First-principles data

formula  case  method  remark  zinc-67 quadrupolar coupling C_Q [MHz]
amorphous InGaZnO<sub>4</sub> quenched at 3 K/ps  Zn atom (bonded to 4 O; to 5 O without the defect; 2.67 Å from the defect) at an O vacancy (charge 0; the missing O was bonded to 1 In, 1 Ga and 2 Zn; nearest metals In at 1.5 Å, Ga at 1.8 Å, Zn at 2.2 Å, Zn at 2.7 Å and Ga at 3.5 Å)  LAK on r2SCAN geometries  such values missed their lab check; a learned potential made the glass; includes a lasting rearrangement of the glass  32.7